DFT results

DFT (r2SCAN) gives Ni-site Sn at the coincidence interface of NiAl(110) on O-terminated α-quartz SiO2(0001) (solute in place of Ni, 0.9 Å away from the interface plane, areal density one solute per 1.74 nm², 15:8 cell matching, rotation angle 30°, SiO2 in-plane strains of 2.9% and 0.8%) (remark: not checked against measurements; an idealized interface, with no sites tried inside the SiO2; the partner has distorted) a solute segregation energy, referenced to a substitutional site in bulk NiAl (negative values favour segregation) of -3.44 eV.
HSE06 on r2SCAN geometries gives a Zn atom (neighbours O at 2.04, 2.06, 2.09, 2.16 and 2.19 Å; nearest metal Ga at 2.93 Å; 5.68 Å from the defect) at an O vacancy holding one H (charge 0; as H on metal; the missing O was bonded to 2 Ga and 1 Zn; nearest metals Ga at 1.8 Å, Ga at 2.0 Å, Zn at 2.4 Å, Ga at 3.6 Å and Ga at 3.6 Å) in amorphous ternary oxide containing gallium and zinc in a mole ratio of 2 to 1 (remark: not checked against measurements; a learned potential made the glass; it may ionize in a larger cell; the isotropic part lacks core polarization; this form is never the stable one in HSE06) an isotropic ⁶⁷Zn hyperfine coupling constant of 33.7 MHz, a smallest-magnitude principal value of the ⁶⁷Zn hyperfine tensor of 32.7 MHz, an intermediate-magnitude principal value of the ⁶⁷Zn hyperfine tensor of 33.1 MHz and a zinc-67 principal hyperfine parameter A of largest magnitude of 35.3 MHz.
PW6B95-D3(BJ)//ωB97X-D3(BJ) predicts that the reactant complex of the gas-phase abstraction Rh(MeCp)(chd) + F → Rh(cyclo[CH2CHCHCHCHCH])(MeCp) + HF (doublet; chd: 1,3-cyclohexadiene) (remark: not checked against measurements) has a ΔH(298 K) relative to separated reactants of -237.5 kJ mol⁻¹.
hybrid DFT (HSE06) gives a pair made of a F substitutional on O and a S substitutional on O in quartz (silica) (space group P3_221, trigonal) (charge 0, spin 1/2, about C1 symmetry, nucleus: Si with 2 O at 1.62 to 1.64 Å and 1 S at 2.11 Å, with the most spin) (remark: this charge is never the stable one; the isotropic part lacks core polarization) a smallest-magnitude principal value of the ²⁹Si hyperfine tensor of -1001 MHz, a median-magnitude eigenvalue of A(²⁹Si) of -1003 MHz and a ²⁹Si principal hyperfine coupling constant of largest magnitude of -1181 MHz.
hybrid DFT (HSE06) gives a Cr substitutional on Zr in monoclinic zirconium dioxide (charge 0, spin 1, about C1 symmetry, nucleus: Zr with 7 O at 2.04 to 2.28 Å, 3.1 Å from the atom with the most spin) (remark: hardly checked against measurements for such a metal; the isotropic part is numerically unsure by about 3 MHz; the isotropic part lacks core polarization) an A(⁹¹Zr) principal value (smallest in magnitude) of -8.50 MHz, a ⁹¹Zr principal hyperfine coupling constant of intermediate magnitude of -9.17 MHz and a largest-magnitude principal value of the ⁹¹Zr hyperfine tensor of -11.4 MHz.
DFT (PBEsol) predicts that H hopping along the coincidence-site interface of Cu(111) with Si-terminated cubic 3C-SiC(111) (surface cell ratio 13:9, misorientation 13.9°, ε1 = -1.4% and ε2 = -1.4% in SiC) (remark: the same calculation in r2SCAN missed its lab check; an idealized interface) has a migration activation energy Em of the H interstitial along [-101] of 0.40 eV and a migration activation energy Em of the H interstitial along [1-21] of 0.40 eV.
r2SCAN ΔSCF on r2SCAN+rVV10 geometries predicts that a C atom (in C2H6Ga; bonded to 3 H and Ga; one of 2 alike) of the adsorbed product of the step O-H* + GaMe3 → O-GaMe2* + CH4 on hydroxylated monoclinic HfO2(-111), with 2.3 terminal OH, 2.3 bridging OH and 2.3 H2O per nm² (coverage 0.76 per nm²) (remark: not checked against measurements; the product may have lower forms) has a C 1s core-level shift relative to C bonded to 3 H and Ga in gas-phase GaMe3 of -0.94 eV, an initial-state component of the C 1s core-level binding energy shift, referenced to C bonded to 3 H and Ga in isolated gas-phase GaMe3 of -0.07 eV and a relaxation part of the C 1s core-level binding-energy shift relative to C with 3 H and Ga neighbors in isolated gas-phase GaMe3 of -0.87 eV.
LAK on r2SCAN geometries predicts that an In atom (bonded to 5 O; to 6 O without the defect; 3.82 Å from the defect) at an O vacancy holding one H (charge +1; as H on metal; the missing O was bonded to 3 In and 1 Ga; nearest metals In at 2.0 Å, In at 2.1 Å, Ga at 2.4 Å, In at 2.6 Å and In at 3.8 Å) in amorphous ternary oxide containing indium and gallium in a mole ratio of 1 to 1 (remark: such values missed their lab check, which had only other elements; a learned potential made the glass) has a ¹¹⁵In nuclear quadrupole coupling constant (C_Q) of 348 MHz.